DFT results

Compound	Space group	Method	Result
scandium rhodium phosphide (ScRh₆P₄)	P6̄, hexagonal	r²SCAN	mean Bader basin volume V_Bader of Sc 10.5 Å³; mean Bader basin volume V_Bader of Rh 15.0 Å³; mean Bader basin volume V_Bader of P 13.4 Å³
La-Cu-Al compound La₂Cu₁₅Al₂	R3̄m, rhombohedral	r²SCAN	mean Bader basin volume V_Bader of La 20.6 Å³; mean Bader basin volume V_Bader of Cu 14.0 Å³; mean Bader basin volume V_Bader of Al 10.8 Å³
Sc-Ir-Cu-Ga compound Sc₂IrCuGa₄	Amm2, orthorhombic	r²SCAN	mean Bader basin volume V_Bader of Sc 11.4 Å³; mean Bader basin volume V_Bader of Ir 23.9 Å³; mean Bader basin volume V_Bader of Cu 16.3 Å³; mean Bader basin volume V_Bader of Ga 16.8 Å³
Ba₂SnSbSe₅	Cmc2₁, orthorhombic	r2SCAN+rVV10	mean Bader basin volume V_Bader of Ba 27.5 Å³; mean Bader basin volume V_Bader of Sn 21.9 Å³; mean Bader basin volume V_Bader of Sb 24.6 Å³; mean Bader basin volume V_Bader of Se 34.4 Å³
spinel CuRh₂S₄	Fd3̄m, cubic	r²SCAN	mean Bader basin volume V_Bader of Cu 13.8 Å³; mean Bader basin volume V_Bader of Rh 13.6 Å³; mean Bader basin volume V_Bader of S 19.2 Å³
Mg-In-Sn compound MgIn₃Sn₂	Cmmm, orthorhombic	r²SCAN	mean Bader basin volume V_Bader of Mg 8.5 Å³; mean Bader basin volume V_Bader of In 27.9 Å³; mean Bader basin volume V_Bader of Sn 30.5 Å³
MgAu2In2	Pmmn	r²SCAN	mean Bader basin volume V_Bader of Mg 6.4 Å³; mean Bader basin volume V_Bader of Au 28.2 Å³; mean Bader basin volume V_Bader of In 21.6 Å³
TlAlCr2O8	C2/m	r²SCAN	mean Bader basin volume V_Bader of Tl 28.4 Å³; mean Bader basin volume V_Bader of Al 3.2 Å³; mean Bader basin volume V_Bader of Cr 7.2 Å³; mean Bader basin volume V_Bader of O 16.0 Å³
KLi2UCl6	C2/c	r2SCAN+U	mean Bader basin volume V_Bader of K 21.6 Å³; mean Bader basin volume V_Bader of Li 3.8 Å³; mean Bader basin volume V_Bader of U 22.4 Å³; mean Bader basin volume V_Bader of Cl 37.6 Å³
thallium neodymium terbium telluride (Tl₃Nd₂TbTe₆)	C2/m, monoclinic	r2SCAN+rVV10	mean Bader basin volume V_Bader of Tl 32.1 Å³; mean Bader basin volume V_Bader of Nd 21.5 Å³; mean Bader basin volume V_Bader of Tb 18.6 Å³; mean Bader basin volume V_Bader of Te 44.3 Å³
barium yttrium platinum oxide (Ba₃YPt₂O₉)	P3̄m1, trigonal	r²SCAN	mean Bader basin volume V_Bader of Ba 21.9 Å³; mean Bader basin volume V_Bader of Y 11.6 Å³; mean Bader basin volume V_Bader of Pt 11.7 Å³; mean Bader basin volume V_Bader of O 12.4 Å³
RbBrCl₃	P1, triclinic	r2SCAN+rVV10	mean Bader basin volume V_Bader of Rb 28.4 Å³; mean Bader basin volume V_Bader of Br 32.3 Å³; mean Bader basin volume V_Bader of Cl 30.9 Å³
tetragonal PtS	-	r²SCAN	mean Bader basin volume V_Bader of Pt 20.5 Å³; mean Bader basin volume V_Bader of S 16.8 Å³
rubidium lead cerium sulfide (Rb₃PbCe₂S₆)	C2/m, monoclinic	r2SCAN+rVV10	mean Bader basin volume V_Bader of Rb 28.0 Å³; mean Bader basin volume V_Bader of Pb 25.4 Å³; mean Bader basin volume V_Bader of Ce 19.6 Å³; mean Bader basin volume V_Bader of S 33.4 Å³
barium gold tin selenide (BaAu₂SnSe₄)	Ama2, orthorhombic	r2SCAN+rVV10	mean Bader basin volume V_Bader of Ba 28.5 Å³; mean Bader basin volume V_Bader of Au 26.7 Å³; mean Bader basin volume V_Bader of Sn 20.6 Å³; mean Bader basin volume V_Bader of Se 31.1 Å³
WNi2Rh3	Cmmm	r²SCAN	mean Bader basin volume V_Bader of W 12.8 Å³; mean Bader basin volume V_Bader of Ni 10.8 Å³; mean Bader basin volume V_Bader of Rh 14.6 Å³
zirconium titanium germanide (ZrTi₂Ge)	Cmcm, orthorhombic	r²SCAN	mean Bader basin volume V_Bader of Zr 16.5 Å³; mean Bader basin volume V_Bader of Ti 15.1 Å³; mean Bader basin volume V_Bader of Ge 25.5 Å³
Cr-Pd-Sn compound CrPd₁₄Sn	P4/mmm, tetragonal	r²SCAN	mean Bader basin volume V_Bader of Cr 10.8 Å³; mean Bader basin volume V_Bader of Pd 15.5 Å³; mean Bader basin volume V_Bader of Sn 14.6 Å³
MoTe3SeBr	P-1	r2SCAN+rVV10	mean Bader basin volume V_Bader of Mo 14.5 Å³; mean Bader basin volume V_Bader of Te 32.6 Å³; mean Bader basin volume V_Bader of Se 29.2 Å³; mean Bader basin volume V_Bader of Br 34.3 Å³
Eu-Au-In compound EuAu₂In₄	Pnma, orthorhombic	r²SCAN	mean Bader basin volume V_Bader of Eu 20.8 Å³; mean Bader basin volume V_Bader of Au 26.6 Å³; mean Bader basin volume V_Bader of In 22.4 Å³
lithium cerium sulfide (Li₃CeS₃)	R3̄, rhombohedral	r²SCAN	mean Bader basin volume V_Bader of Li 3.7 Å³; mean Bader basin volume V_Bader of Ce 20.3 Å³; mean Bader basin volume V_Bader of S 37.7 Å³
barium gadolinium iodide (BaGdI₄)	C2/c, monoclinic	r2SCAN+rVV10	mean Bader basin volume V_Bader of Ba 28.6 Å³; mean Bader basin volume V_Bader of Gd 20.3 Å³; mean Bader basin volume V_Bader of I 45.9 Å³
rubidium erbium bismuth sulfide (Rb₃ErBi₂S₆)	C2/m, monoclinic	r2SCAN+rVV10	mean Bader basin volume V_Bader of Rb 27.3 Å³; mean Bader basin volume V_Bader of Er 15.2 Å³; mean Bader basin volume V_Bader of Bi 22.2 Å³; mean Bader basin volume V_Bader of S 31.8 Å³
Mg-Hf-In compound MgHf₁₂In₃	P4/mmm, tetragonal	r²SCAN	mean Bader basin volume V_Bader of Mg 6.1 Å³; mean Bader basin volume V_Bader of Hf 21.6 Å³; mean Bader basin volume V_Bader of In 26.2 Å³
Rb₂BeGeCl₆	R3m, rhombohedral	r2SCAN+rVV10	mean Bader basin volume V_Bader of Rb 30.3 Å³; mean Bader basin volume V_Bader of Be 2.1 Å³; mean Bader basin volume V_Bader of Ge 17.9 Å³; mean Bader basin volume V_Bader of Cl 33.9 Å³
Sc-Cu compound Sc₂Cu₃	Fdd2, orthorhombic	r²SCAN	mean Bader basin volume V_Bader of Sc 12.0 Å³; mean Bader basin volume V_Bader of Cu 18.9 Å³
Ga₂GeSe	I4̄2d, tetragonal	r²SCAN	mean Bader basin volume V_Bader of Ga 18.6 Å³; mean Bader basin volume V_Bader of Ge 26.5 Å³; mean Bader basin volume V_Bader of Se 31.4 Å³
Zr2Zn2Ga	P4/mbm	r²SCAN	mean Bader basin volume V_Bader of Zr 16.3 Å³; mean Bader basin volume V_Bader of Zn 17.9 Å³; mean Bader basin volume V_Bader of Ga 20.9 Å³
sigma-V₂Co	-	r²SCAN	mean Bader basin volume V_Bader of V 11.0 Å³; mean Bader basin volume V_Bader of Co 14.2 Å³
Zr-Ti-Fe compound ZrTiFe₄	F4̄3m, cubic	r²SCAN	mean Bader basin volume V_Bader of Zr 14.2 Å³; mean Bader basin volume V_Bader of Ti 11.4 Å³; mean Bader basin volume V_Bader of Fe 14.8 Å³
yttrium iridium gallium germanide (Y₂Ir₄Ga₃Ge)	P4̄m2, tetragonal	r²SCAN	mean Bader basin volume V_Bader of Y 15.3 Å³; mean Bader basin volume V_Bader of Ir 23.6 Å³; mean Bader basin volume V_Bader of Ga 13.0 Å³; mean Bader basin volume V_Bader of Ge 15.3 Å³
Nb5GaGe2	I4/mcm	r²SCAN	mean Bader basin volume V_Bader of Nb 16.3 Å³; mean Bader basin volume V_Bader of Ga 18.3 Å³; mean Bader basin volume V_Bader of Ge 17.6 Å³